DFT results

Q: What does r²SCAN+rVV10 give for Ba2GeTe2Se2 (P21/m)?
A: The density is 5.32 g/cm³, the energy above competing phases is -10 meV/atom and the cohesive energy is 4.14 eV/atom.